- OH-terminated α-cristobalite SiO2(101) with 4.9 single Si-OH groups per nm², band of the antisymmetric Si-C stretch of CH3 bonded to Si (mixed with the motion of the slab's own bonds; rock of CH3 bonded to Si; 2 modes per cell) at the reacting site before the step O-SiMe3* + SiCl4 → O-SiCl3* + SiMe3Cl (earlier: SiMe3(NMe2) binds at O-H and loses NMe2 as HNMe2), 1.6 nm² cell: DFT-PBEsol mean bond distance of the stretching bonds 1.864 Å